Within r2SCAN+rVV10, C10H8I2N2Pd in C2/c is found to have a modulus of the iodine nuclear quadrupole coupling e²Qq/h of 1056 MHz and a highest-frequency I NQR line of 316 MHz.
Within r2SCAN+rVV10, ZrHI3 in Ima2 is found to have a modulus of the hydrogen nuclear quadrupole coupling e²Qq/h of 0.069 MHz and a highest-frequency H NQR line of 0.054 MHz.
Within r2SCAN+rVV10, α-hafnium nitride bromide is found to have a modulus of the nitrogen nuclear quadrupole coupling e²Qq/h of 0.335 MHz, a highest-frequency N NQR line of 0.328 MHz, a V_zz at the Br nucleus of -10.6 ×10²¹ V/m², a Br quadrupolar asymmetry parameter η_Q of 0.20, a modulus of the bromine nuclear quadrupole coupling e²Qq/h of 79.5 MHz and a highest-frequency Br NQR line of 40.0 MHz.
MnAg2AsSe4 in I-4 was studied in r2SCAN+rVV10, where its modulus of the arsenic nuclear quadrupole coupling e²Qq/h equals 2.21 MHz, its highest-frequency As NQR line equals 1.10 MHz, its V_zz at the Se nucleus equals 31.6 ×10²¹ V/m² and its Se quadrupolar asymmetry parameter η_Q equals 0.04.